Calculated properties

DFT (PBEsol) gives the band of the O-C stretch of CH3 bonded to O (the 2nd highest in wavenumber of 3 such; one mode per cell) at the reacting site before the step O-H* + O-Hf(OMe)3* → (O)2Hf(OMe)2* + MeOH (earlier: Hf(OMe)4 monomer binds at O-H and loses OMe as MeOH) on a-SiO2 (4.1 OH/nm²) (lateral cell size 1.5 nm²) (remark: not checked against measurements; one small patch, and a learned potential made the glass) an infrared band strength per cell for out-of-plane polarisation of 45 km/mol.